| crystal | space group | functional | computed band gap [eV] |
|---|---|---|---|
| TaW2N5 | P21/c | DFT (r2SCAN) | 0.44 |
| In3O2 | Cmme | DFT (r2SCAN) | 0.00 |